Calculated properties

| Compound | Case | Method | Remark | Result |
|---|---|---|---|---|
| VCl4 + SiH2Cl2 → VHCl3 + SiHCl3 (gas-phase ligand exchange) | - | transition-state theory with Eckart tunneling on CCSD(T)//ωB97X-D3(BJ) | not checked against measurements; its basis overbinds saddles with such heavy atoms, so the barrier is probably too low | log₁₀ of the rate coefficient in cm³ molecule⁻¹ s⁻¹ at 100 °C in the high-pressure limit -28.5; log₁₀ of the rate coefficient in cm³ molecule⁻¹ s⁻¹ at 200 °C in the high-pressure limit -25.6; log₁₀ of the rate coefficient in cm³ molecule⁻¹ s⁻¹ at 300 °C in the high-pressure limit -23.6; log₁₀ of the rate coefficient in cm³ molecule⁻¹ s⁻¹ at 400 °C in the high-pressure limit -22.2 |
| SiH3SiH2 on the Si-terminated tetragonal MoSi2(112) surface at an initial Cl coverage of 4.8 atoms/nm² | 1.24 nm² surface supercell | rev-vdW-DF2 | the surface itself rearranges; the layer rearranges into a higher form than its reference, and a lower one may exist | net charge of the adsorbed species by Bader analysis 0.18 e; work function shift upon adsorption -0.45 eV; highest adsorbate normal-mode frequency (harmonic approximation) 2181 cm⁻¹ |